DFT results

Ag<sub>2</sub>VO(P<sub>2</sub>O<sub>7</sub>) (space group P2<sub>1</sub>/c)
functional: r2SCAN+U
electric field gradient V<sub>zz</sub> at V: 1.27 ×10²¹ V/m²
electric field gradient asymmetry η at the vanadium nucleus: 0.16
abs(C<sub>Q</sub>) for V: 1.60 MHz
highest-frequency V NQR line: 0.342 MHz

RbCoRuCl<sub>6</sub> (space group C2)
functional: r2SCAN+U+rVV10
atomic volume: 27.2 A^3/atom

CoSi<sub>64</sub> (space group R-3m)
functional: r²SCAN
electron band mass: 0.53 m_0

BaLaRhO<sub>4</sub> (space group I4mm)
functional: r²SCAN
formation enthalpy: -2.52 eV/atom

Sr<sub>10</sub>CuRu<sub>4</sub>O<sub>20</sub> (space group I4/m)
functional: r²SCAN
effective density of states in the valence band at 300 K: 7.4e+20 cm⁻³
splitting between the top valence band and the next same-spin band: 0.39 eV
energy separation between the spin-up and spin-down valence-band maxima: 0.00 eV

Sr<sub>3</sub>Al<sub>4</sub>Si<sub>2</sub> (space group C2/m)
functional: r²SCAN
partial DOS of Sr 4d states at E<sub>F</sub> per eV and Sr atom: 0.46
partial DOS of Al 3p states at E<sub>F</sub> per eV and Al atom: 0.24
partial DOS of Si 3p states at E<sub>F</sub> per eV and Si atom: 0.15

CsUO<sub>3</sub>Cl (space group P2<sub>1</sub>/m)
functional: r2SCAN shifted to the HSE06 gap+SOC
direct absorption edge (α = 1 μm⁻¹): 3.38 eV
computed absorption threshold measured from the band-gap energy: 0.03 eV
direct absorption edge (α = 10 μm⁻¹): 3.81 eV
direct-transition absorption coefficient α(589 nm): 0.00 per μm
limiting efficiency of a 0.5-micrometre-thick solar cell based on the direct absorption spectrum: 1.5 %

Ba2YbPuO6 (space group C2/m)
functional: r²SCAN
formation enthalpy: -3.27 eV/atom

K2NaCoH6 (space group Fm-3m)
functional: r2SCAN+SOC
valence-band spin-orbit splitting Δ<sub>SO</sub>: 0.10 eV
SOC-induced valence-band spin splitting: 0.00 meV
α (VB spin splitting): 0.00 eV Å
magnitude of the conduction-band spin splitting: 0.00 meV
conduction band spin splitting parameter α<sub>c</sub>: 0.00 eV Å

YbPdAl (space group Pnma)
functional: r²SCAN
ρλ product along the least favorable axis: 43.4 ×10⁻¹⁶ Ω m²

ScSb (space group Pm-3m)
functional: r²SCAN
NN Sc–Sb separation: 3.14 Å

CaScAs (space group I4/mmm)
functional: r²SCAN
intraband plasma frequency: 2.55 eV
v<sub>F</sub>,rms: 3.57 ×10⁵ m/s
λ × ρ<sub>0</sub>: 29.6 ×10⁻¹⁶ Ω m²
minimum plasma frequency: 1.11 eV
ω<sub>p</sub>,max: 3.02 eV
ρλ along the most favorable axis: 21.5 ×10⁻¹⁶ Ω m²

Ba<sub>8</sub>NiPd<sub>2</sub> (space group C2/m)
functional: r2SCAN+rVV10
partial DOS of Ba 5d states at E<sub>F</sub> per eV and Ba atom: 0.65
partial DOS of Ni 3d states at E<sub>F</sub> per eV and Ni atom: 0.17
partial DOS of Pd 4d states at E<sub>F</sub> per eV and Pd atom: 0.072

Ca<sub>3</sub>Ag<sub>8</sub>Bi (space group R3m)
functional: r²SCAN
absorption cross section per particle volume (C<sub>abs</sub>/V) for a small sphere immersed in water, 400 to 700 nm: 24 μm²/μm³
absorption cross section per particle volume (C<sub>abs</sub>/V) for a small sphere immersed in water, 700 to 1350 nm: 4.5 μm²/μm³

Tl<sub>3</sub>OsBr<sub>7</sub> (space group P1)
functional: r2SCAN+rVV10 shifted to the HSE06 gap
n (λ = 589 nm, E at 33° to a): 2.38
refractive index at 589 nm at 41° to the c axis: 2.61
index of refraction at 46° to the b-axis for a wavelength of 589 nm: 2.99

Li2AcPuF8 (space group I-4)
functional: r²SCAN
net magnetization: 0.42 μB per atom

AgV2(PO4)(P2O7) (space group C2/c)
functional: r2SCAN+U shifted to the HSE06 gap
refractive index in the long-wavelength limit: 1.80
ε<sub>inf</sub>: 3.25
refractive index at a wavelength of 589 nm: 1.84
long-wavelength birefringence: 0.089
birefringence (λ = 589 nm): 0.114
V<sub>d</sub>: 21

Ba<sub>5</sub>P<sub>3</sub>H (space group P6<sub>3</sub>/mcm)
functional: r2SCAN+rVV10
dE_g/dP: -24.9 meV/GPa
computed dE_g/d ln V: 0.89 eV
computed hydrostatic deformation potential of the lowest direct gap (dE/d ln V): 0.89 eV
B: 35.6 GPa

Gd<sub>4</sub>C<sub>2</sub>Cl<sub>3</sub> (space group Pnma)
functional: r²SCAN
partial DOS of Gd 5d states at E<sub>F</sub> per eV and Gd atom: 0.42
partial DOS of Gd 4f states at E<sub>F</sub> per eV and Gd atom: 0.009
partial DOS of C 2p states at E<sub>F</sub> per eV and C atom: 0.050
partial DOS of Cl 3p states at E<sub>F</sub> per eV and Cl atom: 0.022

La2Pd3Si (space group Fmmm)
functional: r²SCAN
intraband plasma frequency: 2.59 eV
v<sub>F</sub>,rms: 3.06 ×10⁵ m/s
λ × ρ<sub>0</sub>: 25.7 ×10⁻¹⁶ Ω m²
minimum plasma frequency: 1.90 eV
ω<sub>p</sub>,max: 3.01 eV
ρλ along the most favorable axis: 20.9 ×10⁻¹⁶ Ω m²

CsCeAuSe3 (space group Cmcm)
functional: r2SCAN+rVV10
formation enthalpy: -1.42 eV/atom

RbBa<sub>2</sub>PaO<sub>5</sub> (space group Immm)
functional: r²SCAN
m<sub>e</sub>*[100]: 1.2 m_0
effective mass of electrons along the crystallographic b axis: 1.8 m_0
electron effective mass along c: 1.9 m_0

Ba<sub>2</sub>InBiP (space group P2<sub>1</sub>/m)
functional: r2SCAN+rVV10
atomic volume: 37.4 A^3/atom

BaTaNbS<sub>6</sub> (space group P3)
functional: r2SCAN+rVV10
m<sub>e</sub>* (∥ ab): 1.3 m_0
electron effective mass along c: 1.8 m_0